Compound  Symmetry  Functional  Remark  E_mix (ref. Sn₂SSe₃ and Sn₂STe₃, both P2/m) [meV per atom]
Sn₄S₂Te₅Se  #6  PBEsol+D3(BJ)  doubtful: it includes the strain energy of another functional's geometry  2.806